Simulation summary

amorphous indium gallium zinc oxide with an atomic ratio of In:Ga:Zn = 4:1:1, In atom (with a share of the trapped electrons; neighbours O at 2.15, 2.15, 2.22 and 2.30 Å; nearest metal In at 2.98 Å; 1.91 Å from the defect) at an O vacancy (charge 0; the missing O was bonded to 4 In; nearest metals In at 1.7 Å, In at 1.9 Å, In at 2.4 Å, In at 2.7 Å and In at 3.5 Å) | r2SCAN ΔSCF (remark: not checked against measurements; a learned potential made the glass) | In 3d XPS binding energy shift vs. the mean over In atoms in the defect-free film -0.24 eV
amorphous TiO2 with 4.1 OH per nm², reaction O-H* + Si(nPr)(OMe)3 → O-Si(nPr)(OMe)2* + MeOH (Si(nPr)(OMe)3 = trimethoxy(propyl)silane), 1.46 nm² cell | r2SCAN+rVV10 (remark: not checked against measurements; one patch of a glass that a learned potential made) | reaction energy before product desorption, relative to the separated reactants -0.82 eV | net reaction energy with reactants and products at infinite separation -0.36 eV | net reaction energy with reactants and products at infinite separation and the surface annealed -0.53 eV | desorption energy of the gaseous by-product 0.46 eV
tetragonal AlTi (P4/mmm), neutral vacancy on the Ti sublattice (VTi), Ti chemical potential set to that of the pure element | r2SCAN (remark: not checked against measurements; run without spin, though r2SCAN would give the crystal moments) | energy of formation 2.07 eV
amorphous InGaZnO4 of low density (5.53 g/cm³), In atom (neighbours O at 2.03, 2.14, 2.14 and 2.27 Å; H at 1.87 Å; nearest metal Zn at 3.19 Å; 1.87 Å from the defect) at an O vacancy holding one H (charge 0; as H on metal; the missing O was bonded to 2 In and 1 Zn; nearest metals Zn at 1.9 Å, In at 2.2 Å, In at 2.2 Å, In at 3.2 Å and Zn at 3.2 Å) | HSE06 on r2SCAN geometries (remark: a learned potential made the glass; it may ionize in a larger cell; this form is never the stable one in HSE06) | s-projected atomic spin population (PAW sphere) 0.006 electrons | l = 1 projected spin population in the atom's PAW augmentation sphere 0.009 electrons | d spin density integrated over the atom's PAW sphere 0.002 electrons
near-interfacial O_i defect in an a-HfO2/a-InGaZnO4 stack, 1.8 Å into the amorphous HfO2 from interface 1, bonded to 3 Hf at charge +2, bonded to 1 Ga + 2 Hf + 1 In at charge -2, Fermi level at the VBM of amorphous InGaZnO4, against O2 molecules | HISS (remark: one site in one model; its depth differs with its charge; not checked against measurements) | formation energy, charge state -2 5.70 eV
CH2C(O)CHNCHO* → OCHNCHCO* + CH2* on Cu(111) | r2SCAN+rVV10//rev-vdW-DF2 (remark: the same calculation in rev-vdW-DF2 missed its lab check; the top lies below the separated reactants or products) | activation energy from the adsorbed reactant 1.39 eV
polar dissociation of an isolated COS molecule to CO⁺ and S⁻ by electron impact | CCSD(T)//ωB97X-D3(BJ) (remark: not checked against measurements) | thermodynamic threshold (T = 0 K) 15.03 eV
entrance-channel complex for gas-phase formation of Ta(SiCl2F)F4 from TaF5 and SiCl2 by insertion, singlet state | ωB97M-V//ωB97X-D3(BJ) (remark: not checked against measurements) | enthalpy at 298 K with respect to the infinitely separated reactants -72.8 kJ/mol
diffusion of the interstitial O along the Σ3 (112)[1-10] symmetric tilt grain boundary in CsCl-type IrAl | RPBE (remark: not checked against measurements) | segregation energy relative to the same defect in bulk IrAl (negative = favourable) -1.79 eV
Mg replacing one Si atom at a depth of 3.1 Å in Ni-terminated δ-Ni2Si(100), c > a > b cell setting | r2SCAN+rVV10 on rescaled rev-vdW-DF2 geometries (remark: the same calculation in rev-vdW-DF2 missed its lab check on pure metals) | segregation energy E_seg with respect to the same type of site at a depth of 3.5 Å (negative if this site is favoured) 0.14 eV
gas-phase dissociative ionization e⁻ + Ti(NHMe)(OMe)3 → Ti(NHMe)(OMe)2 + OCH3⁺ (rearranged) + 2 e⁻ | r2SCAN-D4//ωB97X-D3(BJ) (remark: not checked against measurements) | thermodynamic threshold (T = 0 K) 11.54 eV
SiO2 on (110) silicon, Si dangling bond (backed by two O and one Si) (charge 0; spin moment 1 μB; 1.4 Å into the amorphous SiO2 from the interface; nearest its centre are Si at 0.0 Å, O at 1.6 Å and O at 1.6 Å) in a stack | PBEsol on HSE06 geometries (remark: atoms' shifts narrowly missed their lab check; one small model of the interface) | defect-induced initial-state ΔEB(O 1s) for one atom at a distance of 3.7 Å from the defect center 0.01 eV | average initial-state O 1s BE shift due to the defect for 3 atoms 3.8 Å from its center 0.04 eV | average initial-state O 1s BE shift due to the defect for 2 atoms 4.2 Å from its center 0.04 eV
β-Si3N4(0001) with 6.0 OH/nm² and 6.0 NH/nm², (1,3-cyclohexadiene)(p-cymene)ruthenium adsorbed, simulation cell cross-section 1.50 nm² | r2SCAN+rVV10 (remark: not checked against measurements; the slab has a lower form) | ΔE_ads for the molecularly adsorbed state (negative = stable) -0.88 eV
gas-phase dissociative ionization e⁻ + SiCl3(Me-amd) → SiCl3 + Me-amd⁺ (rearranged) + 2 e⁻, Me-amd: N,N'-dimethylacetamidinato | r2SCAN-D4//ωB97X-D3(BJ) (remark: not checked against measurements) | thermodynamic threshold (T = 0 K) 12.24 eV
amorphous hydrogenated silicon carbonitride (a-SiCN:H) containing 39 at.% hydrogen (Si36N22C28H54 model), reaction Si-C + H2O → Si-OH + H-C of one molecule with one Si-C bond, at one 1.89 Å bond picked as typical, with the attacked Si bonded to 3 N and 1 C, and the leaving C to 2 H and 2 Si at angles of 107°, 110° and 115° to the bond | PBE0-D3(BJ) on r2SCAN+rVV10 geometries (remark: the glass is a bond-switching model) | computed band gap at Γ of the host cell before the molecule is added 5.46 eV | computed supercell band gap at Γ with the unreacted molecule nearby 5.50 eV | computed Eg (Γ point, TS) 5.27 eV | computed cell bandgap at the Γ point after the reaction 5.43 eV
2H-MoS2 (P63/mmc), vacancy on the Mo sublattice (VMo), total spin moment of 0 μB in the 0 charge state and 1 μB in the -1 charge state | DD-r2SCAN (remark: the spin is unsure; may be a broken-symmetry spin state) | ΔQ (0/-1) 0.48 amu^½ Å | largest atomic displacement between the 0 and -1 charge states 0.03 Å
the first transition state in the aqueous cleavage of the Si-H bond of Si(GeH3)3-H (a cluster model of SiGe) by HF2⁻, 3 further explicit waters, etchant at 1 mol/L, associative path; at this point: Si-F forms and 2 H transfers | B3LYP-D4/C-PCM | Si–H_LG distance (LG: leaving group) 1.484 Å | magnitude of the unstable-mode frequency 161 1/cm | bond-forming Si–F distance 2.158 Å | bond angle between the attacking and departing groups 80 °
orthorhombic OsMo2B2 (Pnnm), r²SCAN geometry, c < a < b setting | PBEsol + Boltzmann transport with a constant mean free path (remark: not checked against measurements) | transverse orbital magnetoresistance Δρ/ρ at Bλ = 100 T nm (averaged over three axes) 3.7 % | transverse orbital magnetoresistance Δρ/ρ at Bλ = 1000 T nm (averaged over three axes) 69 % | orbital Δρ∥/ρ0 averaged over three axes at Bℓ = 100 T·nm 2.0 % | orbital Δρ∥/ρ0 averaged over three axes at Bℓ = 1000 T·nm 28 %
polar orthorhombic (Pca21) HfO2 with Ba on 3.12% of the cation sites and compensating vacancies on 1.56% of the O sites, (001) film at -3% biaxial strain, one quasi-random Hf31BaO63 cell, uniform polarization reversal with the polar and spacer layers swapping roles | r2SCAN+rVV10 | mean anion displacement relative to the cations 0.585 Å | Z* of an anion averaged over its travel -2.05 e
amorphous In-Zn oxide (In:Zn = 1:1), O atom (bonded to 2 In and 2 Zn; 2.84 Å from the defect) at interstitial H (charge -1; as H on metal; nearest metals In at 1.8 Å, Zn at 2.3 Å, Zn at 2.6 Å, Zn at 2.7 Å and In at 3.2 Å) | r2SCAN (remark: not checked against measurements; a learned potential made the glass; usually not the lowest form at this charge; without the cell's charged background, about 0.2 eV higher per unit of positive charge; with the core hole its sign may differ) | O 1s binding energy shift in the initial-state approximation, relative to the O mean in the pristine film 0.07 eV | O 1s BE shift (initial state only, same atom, defective minus pristine) -0.07 eV
bare platinum(111), reaction Hf(NMe2)4 → C8H23HfN4* + H* (by C-H scission; Hf(NMe2)4 = tetrakis(dimethylamido)hafnium) at a full inhibitor layer of (dimethylamino)trimethylsilane (bound by SiMe3(NMe2) → SiC5H14N* + ½ H2; 1.8 per nm²), less one molecule per cell,, simulation cell cross-section 1.67 nm² | r2SCAN+rVV10 | interatomic distance between the reacting carbon and hydrogen atoms at the transition state 1.61 Å | interatomic distance between the reacting hydrogen and platinum atoms at the transition state 1.61 Å | interatomic distance between the reacting carbon and platinum atoms at the transition state 3.19 Å
H2O* on Al/Sc-terminated Al3Sc(111) | optB88-vdW//rev-vdW-DF2 (remark: the same calculation in rev-vdW-DF2 missed its lab check on binding energies) | harmonic free energy of adsorption at 10 Pa and 200 °C 0.27 eV | harmonic free energy of adsorption at 10 Pa and 300 °C 0.47 eV | harmonic free energy of adsorption at 10 Pa and 400 °C 0.67 eV
HfO2(-111) (monoclinic, clean surface), surface Hf atom (bonded to 6 O and H, and to C of the adsorbate; 0.8 Å below the adsorbate-free surface's top heavy atom) beside intact adsorbed GaEt3, areal coverage of 0.76 per square nanometer | HSE06 ΔSCF on r2SCAN+rVV10 geometries (remark: its lab check passed, but had no case like this; less sure for a transition metal in a compound) | Hf 4f7/2 CLS relative to the substrate component 0.09 eV
fluorinated wurtzite ZnO(10-10), with 11.9 F per nm², surface F atom (bonded to 2 Zn, and to Mo of the adsorbate; 0.1 Å below the adsorbate-free surface's top heavy atom) beside reacted MoO2Cl2 (split into ClMoO2 (on F, O and Zn) and Cl (on Zn)), areal coverage of 0.75 per square nanometer | r2SCAN on r2SCAN+rVV10 geometries (remark: the surface is metastable, as it has a lower form; other products may be lower) | Bader atomic charge q(F) in the electronic ground state -0.77 e | Bader atomic charge q(F) in the core-hole final state, hole charge counted -0.05 e
amorphous In-Ga oxide (In:Ga = 3:1), O atom (neighbours In at 2.12 Å (which has 5 O), In at 2.15 Å (6 O), In at 2.31 Å (5 O), In at 2.33 Å (5 O); 2.76 Å from the defect) at an O vacancy holding one H (charge +1; as H on metal; the missing O was bonded to 3 In and 1 Ga; nearest metals In at 2.0 Å, In at 2.2 Å, In at 2.3 Å, Ga at 2.9 Å and In at 3.7 Å) | LAK on r2SCAN geometries (remark: such values missed their lab check; a learned potential made the glass) | ¹⁷O quadrupolar coupling constant C_Q 2.47 MHz | η (EFG) 0.71
bare NiAl(110), O atom (bonded to C and Si) of intact adsorbed Si(OEt)4, coverage 1.08 per nm² | r2SCAN+rVV10 (remark: partly dissociated, with a bond stretched by over 18%) | O-C bond distance 1.43 Å | O-Si bond distance 1.66 Å | height relative to the topmost heavy atom of the surface before adsorption 3.4 Å
(0001) face of bare ruthenium, ordered monolayer of the carboxylic acid C12H24O3 (R-COOH → RCOO* + ½ H2, R = 11-hydroxyundecyl), 5.29 molecules per square nanometre, with 1 in the computational cell | rev-vdW-DF2 (remark: this kind of calculation missed its lab check; such changes were mostly too negative) | coating-induced work function change -2.26 eV
clean Cu(111) vs. methylated amorphous SiO2 as a proxy for SiOCH, with Si-CH3 and OH densities of 2.8 and 1.4 nm⁻², initial uptake of bis(ethylcyclopentadienyl)ruthenium after the inhibitor bis(dimethylamino)dimethylsilane (100 Pa; a full layer wherever it stays), precursor supplied at 10 Pa | transition-state theory on optB88-vdW//r2SCAN+rVV10 (no better than guessing on published processes) (remark: r2SCAN+rVV10 missed its lab check on sticking probabilities; first steps on ideal surfaces, not a film's selectivity; one patch of a glass that a learned potential made; the limits are for a further step that takes 1 s or no time; the slab may have a lower form; this approach missed its lab check on selectivity; uptake on Cu(111) may be too high; uptake on SiOCH may be too high) | lower bound on log10 of the ratio of uptake rates, Cu(111) to SiOCH, at 150 °C 18.4 | lower bound on log10 of the ratio of uptake rates, Cu(111) to SiOCH, at 250 °C 14.0 | lower bound on log10 of the ratio of uptake rates, Cu(111) to SiOCH, at 350 °C 11.1 | upper limit of the common logarithm of the uptake rate on Cu(111) divided by that on SiOCH, 150 °C 23.4 | upper limit of the common logarithm of the uptake rate on Cu(111) divided by that on SiOCH, 250 °C 17.3 | upper limit of the common logarithm of the uptake rate on Cu(111) divided by that on SiOCH, 350 °C 13.9
polar orthorhombic (Pca21) Hf0.5Zr0.5O2 with Tm on 18.8% of the cation sites and compensating vacancies on 4.69% of the O sites, stress-free, one quasi-random Hf13Zr13Tm6O61 cell | r2SCAN+rVV10 (remark: the polar phase is strongly distorted) | density (ρ) 8.336 g/cm^3 | effective phonon frequency of the polar modes 278 1/cm
polar orthorhombic (Pca21) Hf0.5Zr0.5O2 with Ca on 3.12% of the cation sites and compensating vacancies on 1.56% of the O sites, uniform switching through the tetragonal structure, (111) film, ε_biax = -1%, one quasirandom Zr16Hf15CaO63 cell | PBEsol (remark: not checked against measurements) | ferroelectric switching energy barrier 52.4 meV per formula unit | energy of the switched state relative to the initial state, with the dopant sites unchanged 19.3 meV per formula unit | switched charge density along c divided by two (Ps) 51.3 μC/cm2
thermal ALD of Mo on Mo(110) from Mo(acac)3, then H2O2, doses: 10 Pa for 2 s then 100 Pa for 10 s, with 5 s purges, acac: acetylacetonate | a mean-field microkinetic model on optB88-vdW//rev-vdW-DF2 (worse than guessing on published processes) (remark: this model missed its lab check; the precursor already loosens a ligand as it lands; the model has no sink for the precursor's carbon, so any that stays limits growth; saturation is unsure, as dense layers rebuild the surface; no growth of Mo, with solid MoO2 favoured; that may be false, as this functional puts deposition too far uphill) | net areal density of Mo atoms added per cycle at 100 °C 0.00 atoms/nm² | net areal density of Mo atoms added per cycle at 200 °C 0.00 atoms/nm² | net areal density of Mo atoms added per cycle at 300 °C 0.00 atoms/nm²
the gas-phase ion-pair formation e⁻ + TaCl2Br3 → TaClBr3⁺ + Cl⁻ + e⁻ | ωB97M-V//ωB97X-D3(BJ) (remark: not checked against measurements) | thermodynamic threshold (T = 0 K) 6.95 eV